Computed values

| Compound | Case | Theory | Remark | Result |
|---|---|---|---|---|
| amorphous oxide of Ga and Zn in the atomic ratio 1:2 | Zn atom (with a share of the trapped electrons; neighbours O at 1.89 and 1.99 Å; nearest metal Zn at 2.41 Å; 4.13 Å from the defect) at interstitial H (charge -1; as a hydroxyl; nearest metals Ga at 2.4 Å, Ga at 2.6 Å, Zn at 2.6 Å, Zn at 2.8 Å and Zn at 3.0 Å) | HSE06 on r2SCAN geometries | such values missed their lab check; a learned potential made the glass; metals trap two of the electrons, and in HSE06 such forms are almost never as stable as charge +1 | ⁶⁷Zn quadrupole coupling C_Q (eQV_zz/h) 49.1 MHz; quadrupolar asymmetry parameter η_Q 0.44 |
| amorphous InGaZnO_x (In/Ga/Zn molar ratio 1/3/6) | Zn atom (neighbours O at 1.96, 1.98 and 2.05 Å; H at 1.58 Å; nearest metal Zn at 2.87 Å; 1.58 Å from the defect) at interstitial H (charge -1; as H on metal; nearest metals Zn at 1.6 Å, In at 2.2 Å, Zn at 2.6 Å, Ga at 2.7 Å and Ga at 3.1 Å) | DFT-r2SCAN | such values missed their lab check; a learned potential made the glass; usually not the lowest form at this charge; includes a lasting rearrangement of the glass | ⁶⁷Zn quadrupole coupling C_Q (eQV_zz/h) 24.5 MHz; quadrupolar asymmetry parameter η_Q 0.50 |
| amorphous oxide of Ga and Zn in the atomic ratio 2:1 | Zn atom (bonded to 4 O; 3.73 Å from the defect) at interstitial H (charge -1; as H on metal; nearest metals Ga at 1.6 Å, Zn at 1.8 Å, Zn at 3.0 Å, Ga at 3.4 Å and Ga at 3.4 Å) | HSE06 on r2SCAN geometries | such values missed their lab check; a learned potential made the glass; usually not the lowest form at this charge | ⁶⁷Zn quadrupole coupling C_Q (eQV_zz/h) 15.9 MHz |
| amorphous oxide of In and Zn in the atomic ratio 1:3 | Zn atom (bonded to 4 O; 2.90 Å from the defect) at interstitial H (charge +1; as a hydroxyl; nearest metals Zn at 2.4 Å, Zn at 2.5 Å, In at 2.6 Å, In at 2.9 Å and Zn at 2.9 Å) | LAK on r2SCAN geometries | such values missed their lab check; a learned potential made the glass; includes a lasting rearrangement of the glass; the sign means little, as η is near 1 | ⁶⁷Zn quadrupole coupling C_Q (eQV_zz/h) -18.2 MHz |
| amorphous In-Ga-Zn oxide (In:Ga:Zn = 2:1:3) | Zn atom (bonded to 5 O; 3.28 Å from the defect) at an O vacancy holding one H (charge -1; as H on metal; the missing O was bonded to 2 In and 1 Ga; nearest metals In at 1.9 Å, Ga at 1.9 Å, In at 2.4 Å, Zn at 2.6 Å and Zn at 3.3 Å) | LAK on r2SCAN geometries | such values missed their lab check; a learned potential made the glass; it may ionize in a larger cell; metals trap two of the electrons, and in HSE06 such forms are almost never as stable as charge +1 | ⁶⁷Zn quadrupole coupling C_Q (eQV_zz/h) -11.9 MHz |
| amorphous oxide of In and Zn in the atomic ratio 5:1 | Zn atom (bonded to 4 O; 3.59 Å from the defect) at an O vacancy holding one H (charge +1; as H on metal; the missing O was bonded to 3 In; nearest metals In at 2.0 Å, In at 2.0 Å, In at 2.2 Å, Zn at 3.3 Å and In at 3.6 Å) | HSE06 on r2SCAN geometries | such values missed their lab check; a learned potential made the glass | ⁶⁷Zn quadrupole coupling C_Q (eQV_zz/h) 37.8 MHz |
| amorphous InGaZnO_x (In/Ga/Zn molar ratio 1/1/2) | Zn atom (bonded to 4 O; 3.87 Å from the defect) at interstitial H (charge +1; as a hydroxyl; nearest metals In at 2.7 Å, In at 2.8 Å, Zn at 2.9 Å, Zn at 2.9 Å and Ga at 3.1 Å) | LAK on r2SCAN geometries | such values missed their lab check; a learned potential made the glass | ⁶⁷Zn quadrupole coupling C_Q (eQV_zz/h) 22.6 MHz |
| amorphous In-Zn oxide (In:Zn = 1:5) | Zn atom (neighbours O at 1.94, 2.00 and 2.02 Å; H at 1.61 Å; nearest metal In at 2.85 Å; 1.61 Å from the defect) at an O vacancy with one H 4.0 Å away (charge -1; as H on metal; the missing O was bonded to 4 Zn; the metals nearest to the vacant site are In at 1.9 Å, Zn at 2.0 Å, Zn at 2.0 Å, Zn at 2.0 Å and In at 3.2 Å) | DFT-r2SCAN | such values missed their lab check; a learned potential made the glass; it may ionize in a larger cell; metals trap two of the electrons, and in HSE06 such forms are almost never as stable as charge +1 | ⁶⁷Zn quadrupole coupling C_Q (eQV_zz/h) 11.0 MHz; quadrupolar asymmetry parameter η_Q 0.87 |
| amorphous InGaZnO_x (In/Ga/Zn molar ratio 5/1/3) | Zn atom (bonded to 5 O; 2.85 Å from the defect) at interstitial H (charge -1; as a hydroxyl; nearest metals Zn at 2.5 Å, Zn at 2.8 Å, In at 2.8 Å, In at 2.8 Å and Zn at 2.8 Å) | DFT-r2SCAN | such values missed their lab check; a learned potential made the glass; it may ionize in a larger cell; metals trap two of the electrons, and in HSE06 such forms are almost never as stable as charge +1; includes a lasting rearrangement of the glass | ⁶⁷Zn quadrupole coupling C_Q (eQV_zz/h) 17.6 MHz; quadrupolar asymmetry parameter η_Q 0.85 |
| amorphous oxide of Ga and Zn in the atomic ratio 1:5 | Zn atom (bonded to 4 O; 3.91 Å from the defect) at interstitial H (charge +1; as a hydroxyl; nearest metals Zn at 2.3 Å, Zn at 2.4 Å, Zn at 2.4 Å, Ga at 2.6 Å and Zn at 3.1 Å) | LAK on r2SCAN geometries | such values missed their lab check; a learned potential made the glass; includes a lasting rearrangement of the glass | ⁶⁷Zn quadrupole coupling C_Q (eQV_zz/h) -36.4 MHz |
| amorphous oxide of In and Zn in the atomic ratio 1:2 | Zn atom (bonded to 4 O; to 5 O without the defect; 2.59 Å from the defect) at interstitial H (charge -1; as a hydroxyl; nearest metals Zn at 2.5 Å, Zn at 2.6 Å, Zn at 2.7 Å, Zn at 2.8 Å and Zn at 2.9 Å) | HSE06 on r2SCAN geometries | such values missed their lab check; a learned potential made the glass; it may ionize in a larger cell; metals trap two of the electrons, and in HSE06 such forms are almost never as stable as charge +1; includes a lasting rearrangement of the glass | ⁶⁷Zn quadrupole coupling C_Q (eQV_zz/h) 22.4 MHz |
| amorphous InGaZnO_x (In/Ga/Zn molar ratio 5/1/6) | Zn atom (bonded to 4 O; 2.83 Å from the defect) at an O vacancy holding one H (charge +1; as H on metal; the missing O was bonded to 2 In and 2 Zn; nearest metals Zn at 1.7 Å, In at 2.0 Å, In at 2.6 Å, Zn at 2.8 Å and Zn at 3.0 Å) | HSE06 on r2SCAN geometries | such values missed their lab check; a learned potential made the glass | ⁶⁷Zn quadrupole coupling C_Q (eQV_zz/h) 44.0 MHz |
| amorphous InGaZnO_x (In/Ga/Zn molar ratio 1/3/2) | Zn atom (bonded to 5 O; to 4 O without the defect; 3.65 Å from the defect) at interstitial H (charge -1; as a hydroxyl; nearest metals Ga at 2.3 Å, Zn at 2.4 Å, Zn at 2.7 Å, In at 2.8 Å and Ga at 2.8 Å) | HSE06 on r2SCAN geometries | such values missed their lab check; a learned potential made the glass; metals trap two of the electrons, and in HSE06 such forms are almost never as stable as charge +1; includes a lasting rearrangement of the glass | ⁶⁷Zn quadrupole coupling C_Q (eQV_zz/h) -26.7 MHz |
| amorphous InGaZnO_x (In/Ga/Zn molar ratio 1/1/4) | Zn atom (bonded to 5 O; to 4 O without the defect; 2.73 Å from the defect) at interstitial H (charge -1; as a hydroxyl; nearest metals Zn at 2.5 Å, Zn at 2.5 Å, In at 2.7 Å, Zn at 2.7 Å and Zn at 2.8 Å) | LAK on r2SCAN geometries | such values missed their lab check; a learned potential made the glass; metals trap two of the electrons, and in HSE06 such forms are almost never as stable as charge +1; includes a lasting rearrangement of the glass | ⁶⁷Zn quadrupole coupling C_Q (eQV_zz/h) 18.3 MHz |
| amorphous In-Zn oxide (In:Zn = 1:1) | Zn atom (bonded to 4 O; 3.19 Å from the defect) at an O vacancy with one H 4.1 Å away (charge -1; as H on metal; the missing O was bonded to 2 In and 2 Zn; the metals nearest to the vacant site are Zn at 1.6 Å, In at 1.8 Å, In at 2.5 Å, In at 3.1 Å and Zn at 3.3 Å) | LAK on r2SCAN geometries | such values missed their lab check; a learned potential made the glass; metals trap two of the electrons, and in HSE06 such forms are almost never as stable as charge +1 | ⁶⁷Zn quadrupole coupling C_Q (eQV_zz/h) 17.2 MHz |
| amorphous In-Ga-Zn oxide (In:Ga:Zn = 2:1:1) | Zn atom (bonded to 4 O and 1 H; to 5 O without the defect; 1.92 Å from the defect) at an O vacancy holding one H (charge +1; as H on metal; the missing O was bonded to 3 In and 1 Zn; nearest metals In at 2.0 Å, Zn at 2.0 Å, In at 2.3 Å, In at 2.4 Å and Ga at 3.2 Å) | LAK on r2SCAN geometries | such values missed their lab check; a learned potential made the glass | ⁶⁷Zn quadrupole coupling C_Q (eQV_zz/h) 35.5 MHz |
| amorphous InGaZnO_x (In/Ga/Zn molar ratio 2/3/1) | Zn atom (bonded to 4 O at 1.93 to 1.96 Å), defect-free, quenched sample 4 | HSE06 on r2SCAN geometries | such values missed their lab check; a learned potential made the glass | ⁶⁷Zn quadrupole coupling C_Q (eQV_zz/h) 15.6 MHz |
| amorphous InGaZnO_x (In/Ga/Zn molar ratio 1/4/1) | Zn atom (bonded to 3 O; to 4 O without the defect; 2.51 Å from the defect) at interstitial H (charge -1; as a hydroxyl; nearest metals Ga at 2.4 Å, Zn at 2.5 Å, Ga at 2.8 Å, In at 2.8 Å and Zn at 3.0 Å) | DFT-r2SCAN | such values missed their lab check; a learned potential made the glass; metals trap two of the electrons, and in HSE06 such forms are almost never as stable as charge +1 | ⁶⁷Zn quadrupole coupling C_Q (eQV_zz/h) 22.8 MHz; quadrupolar asymmetry parameter η_Q 0.27 |
| amorphous InGaZnO_x (In/Ga/Zn molar ratio 3/2/1) | Zn atom (bonded to 4 O; 3.80 Å from the defect) at an O vacancy holding two H (charge +2; as one H on metal and a hydroxyl; the missing O was bonded to 1 In, 1 Ga and 1 Zn; nearest metals Zn at 1.9 Å, Ga at 1.9 Å, In at 2.3 Å, Ga at 3.3 Å and In at 3.7 Å) | DFT-r2SCAN | such values missed their lab check; a learned potential made the glass | ⁶⁷Zn quadrupole coupling C_Q (eQV_zz/h) -18.4 MHz; quadrupolar asymmetry parameter η_Q 0.86 |
| amorphous oxide of Ga and Zn in the atomic ratio 1:1 | Zn atom (bonded to 4 O at 1.93 to 2.09 Å), defect-free, quenched sample 5 | DFT-r2SCAN | such values missed their lab check; a learned potential made the glass | ⁶⁷Zn quadrupole coupling C_Q (eQV_zz/h) 21.3 MHz; quadrupolar asymmetry parameter η_Q 0.35 |
| reduced-density amorphous InGaZnO4 (ρ = 5.24 g cm⁻³) | Zn atom (neighbours O at 1.94, 1.95, 2.08 and 2.08 Å; nearest metal Zn at 3.09 Å; 2.57 Å from the defect) at interstitial H (charge +1; as a hydroxyl; nearest metals Zn at 2.5 Å, Zn at 2.6 Å, Ga at 3.3 Å, Zn at 3.4 Å and In at 3.4 Å) | DFT-r2SCAN | such values missed their lab check; a learned potential made the glass; includes a lasting rearrangement of the glass | ⁶⁷Zn quadrupole coupling C_Q (eQV_zz/h) 24.2 MHz; quadrupolar asymmetry parameter η_Q 0.41 |
| amorphous oxide of In and Zn in the atomic ratio 2:1 | Zn atom (neighbours O at 1.93, 1.94 and 2.06 Å; H at 1.74 Å; nearest metal Zn at 2.85 Å; 1.74 Å from the defect) at interstitial H (charge -1; as H on metal; nearest metals Zn at 1.7 Å, In at 1.9 Å, Zn at 2.8 Å, Zn at 3.0 Å and Zn at 3.4 Å) | HSE06 on r2SCAN geometries | such values missed their lab check; a learned potential made the glass; usually not the lowest form at this charge; includes a lasting rearrangement of the glass | ⁶⁷Zn quadrupole coupling C_Q (eQV_zz/h) -25.8 MHz; quadrupolar asymmetry parameter η_Q 0.48 |